Computed values

Calculations on a Ga atom (bonded to 4 O; 3.94 Å from the defect) at interstitial H (charge +1; as a hydroxyl; nearest metals Ga at 2.5 Å, Ga at 2.6 Å, In at 2.8 Å, Ga at 2.8 Å and Ga at 2.8 Å) in amorphous In-Ga oxide (In:Ga = 1:5) with HSE06 on r2SCAN geometries (remark: such values missed their lab check; a learned potential made the glass; includes a lasting rearrangement of the glass) yield a ⁷¹Ga quadrupole coupling C_Q (eQV_zz/h) of -20.2 MHz. Calculations on a Ga atom (bonded to 4 O; to 5 O without the defect; 3.67 Å from the defect) at an O vacancy (charge 0; the missing O was bonded to 4 Ga; nearest metals Ga at 2.0 Å, Ga at 2.1 Å, Ga at 2.3 Å, Ga at 2.3 Å and Ga at 3.1 Å) in Ga2O3 in the amorphous state with r2SCAN meta-GGA (remark: such values missed their lab check; a learned potential made the glass) yield a ⁷¹Ga quadrupole coupling C_Q (eQV_zz/h) of 16.6 MHz and an electric field gradient asymmetry parameter of 0.07. Calculations on a Ga atom (bonded to 5 O; to 6 O without the defect; 2.70 Å from the defect) at interstitial H (charge -1; as a hydroxyl; nearest metals Ga at 2.4 Å, Ga at 2.5 Å, In at 2.6 Å, Ga at 2.7 Å and In at 2.9 Å) in amorphous In-Ga-Zn-O (In:Ga:Zn = 2:3:1) with r2SCAN meta-GGA (remark: such values missed their lab check; a learned potential made the glass; it may ionize in a larger cell; metals trap two of the electrons, and in HSE06 such forms are almost never as stable as charge +1) yield a ⁷¹Ga quadrupole coupling C_Q (eQV_zz/h) of 23.7 MHz and an electric field gradient asymmetry parameter of 0.85. Calculations on a Ga atom (bonded to 5 O; 3.36 Å from the defect) at an O vacancy (charge +2; the missing O was bonded to 2 In and 1 Ga; nearest metals Ga at 2.0 Å, In at 2.1 Å, In at 2.5 Å, In at 3.0 Å and In at 3.2 Å) in amorphous In-Ga oxide (In:Ga = 1:2) with r2SCAN meta-GGA (remark: such values missed their lab check; a learned potential made the glass) yield a ⁷¹Ga quadrupole coupling C_Q (eQV_zz/h) of 25.2 MHz and an electric field gradient asymmetry parameter of 0.38. Calculations on a Ga atom (bonded to 4 O; 3.36 Å from the defect) at an O vacancy (charge +2; the missing O was bonded to 2 Ga and 1 Zn; nearest metals Ga at 1.7 Å, Ga at 2.0 Å, Zn at 2.3 Å, Ga at 2.6 Å and Ga at 2.7 Å) in a-GaZnO (Ga:Zn = 1:1) with HSE06 on r2SCAN geometries (remark: such values missed their lab check; a learned potential made the glass) yield a ⁷¹Ga quadrupole coupling C_Q (eQV_zz/h) of -25.6 MHz. Calculations on a Ga atom (bonded to 5 O at 1.83 to 2.18 Å) in amorphous In-Ga-Zn oxide (In:Ga:Zn = 1:4:1) (defect-free, quenched sample 7) with r2SCAN meta-GGA (remark: such values missed their lab check; a learned potential made the glass) yield a ⁷¹Ga quadrupole coupling C_Q (eQV_zz/h) of -31.9 MHz and an electric field gradient asymmetry parameter of 0.44. Calculations on a Ga atom (bonded to 4 O; 3.53 Å from the defect) at interstitial H (charge +1; as a hydroxyl; nearest metals Ga at 2.4 Å, Zn at 2.6 Å, Ga at 2.7 Å, Ga at 3.3 Å and In at 3.4 Å) in amorphous In-Ga-Zn oxide (In:Ga:Zn = 1:2:1) with r2SCAN meta-GGA (remark: such values missed their lab check; a learned potential made the glass) yield a ⁷¹Ga quadrupole coupling C_Q (eQV_zz/h) of 12.6 MHz and an electric field gradient asymmetry parameter of 0.82. With HSE06 on r2SCAN geometries, we obtain for a Ga atom (with a share of the trapped electrons; neighbours O at 1.89, 1.93 and 2.00 Å; nearest metal Zn at 2.45 Å; 3.59 Å from the defect) at interstitial H (charge -1; as a hydroxyl; nearest metals Ga at 2.3 Å, Ga at 2.6 Å, Ga at 2.7 Å, Zn at 3.0 Å and Ga at 3.2 Å) in a-GaZnO (Ga:Zn = 5:1) (remark: such values missed their lab check; a learned potential made the glass; metals trap two of the electrons; includes a lasting rearrangement of the glass; the sign means little, as η is near 1) a ⁷¹Ga quadrupole coupling C_Q (eQV_zz/h) of 28.6 MHz and an electric field gradient asymmetry parameter of 0.99.